Simulation summary

## α-quartz SiO2 (space group P3221), Hf on Si's site next to N on O's site, in its lowest form at each charge
HSE results
remark: depends on the cell's size; energies and stresses disagree on it; its two charges lie on unlike sites or axes; not checked against measurements
pressure coefficient of the energy separation from the VBM up to the (+2/+1) level: 109 meV/GPa
pressure coefficient of E_C − ε(+2/+1): -4 meV/GPa

## rhombohedral LaAlO₃, Hf-on-Al substitution complexed with a Ca-on-La substitution, most stable configuration of each charge state
DD-r2SCAN results
remark: rough, as the host's stress is far from linear; depends on the cell's size; not checked against measurements
pressure coefficient of the energy separation from the VBM up to the (+1/0) level: -7 meV/GPa
pressure coefficient of E_C − ε(+1/0): -2 meV/GPa